DFT-r2SCAN predicts that Co1 Fe3 Sc2 [P-43m, no. 215] has a mass density of 6.07 g/cm^3, an energy above the convex hull of competing phases of 14 meV per atom, a cohesion energy of 4.70 eV per atom and a total density of states (TDOS) at E_F of 0.34 per eV per atom.

DFT-PBEsol predicts that Er3 Si4 Zn4 [C2/m, no. 12] has a mass density of 7.34 g/cm^3 and a total density of states (TDOS) at E_F of 0.35 per eV per atom.

r²SCAN+rVV10 predicts that Ba2H2Te [I4/mmm] has a mass density of 5.08 g/cm^3, an energy above the convex hull of competing phases of -8 meV per atom and a cohesion energy of 3.58 eV per atom.

DFT-r2SCAN predicts that C15b LaMgNi₄ has a mass density of 7.45 g/cm^3, an energy above the convex hull of competing phases of -11 meV per atom, a cohesion energy of 4.28 eV per atom and a total density of states (TDOS) at E_F of 0.63 per eV per atom.

r²SCAN+rVV10 gives PbY3Bi4Te12 [R3m] a mass density of 6.83 g/cm^3, an energy above the convex hull of competing phases of 50 meV per atom, a cohesion energy of 3.59 eV per atom and a total density of states (TDOS) at E_F of 0.37 per eV per atom.

DFT-r2SCAN predicts that Ga4 Re25 [I-43m, no. 217] has a mass density of 18.83 g/cm^3, an energy above the convex hull of competing phases of 73 meV per atom, a cohesion energy of 6.86 eV per atom and a total density of states (TDOS) at E_F of 0.65 per eV per atom.

r²SCAN+U+rVV10 predicts that As2 F12 Mn1 [R-3, no. 148] has a mass density of 3.91 g/cm^3 and an energy above the convex hull of competing phases of -56 meV per atom.

r²SCAN+rVV10 predicts that Cd1 Cs1 In1 S3 [C2/c, no. 15] has a mass density of 4.31 g/cm^3, an energy above the convex hull of competing phases of -2 meV per atom and a cohesion energy of 3.40 eV per atom.

DFT-r2SCAN gives La2 Ru1 Si3 [Fmmm, no. 69] a mass density of 5.88 g/cm^3, an energy above the convex hull of competing phases of 85 meV per atom, a cohesion energy of 5.46 eV per atom and a total density of states (TDOS) at E_F of 0.71 per eV per atom.

DFT-r2SCAN gives Pt3In5 [I4/mmm] a mass density of 11.55 g/cm^3, an energy above the convex hull of competing phases of 45 meV per atom, a cohesion energy of 4.20 eV per atom and a total density of states (TDOS) at E_F of 0.35 per eV per atom.

r²SCAN+rVV10 gives O5 Se1 Sn1 [C2/c, no. 15] a mass density of 4.70 g/cm^3, an energy above the convex hull of competing phases of 78 meV per atom and a cohesion energy of 4.03 eV per atom.

DFT-r2SCAN gives Al3 Cu1 La1 [P4/nmm, no. 129] a mass density of 4.79 g/cm^3, an energy above the convex hull of competing phases of 170 meV per atom, a cohesion energy of 4.06 eV per atom and a total density of states (TDOS) at E_F of 0.37 per eV per atom.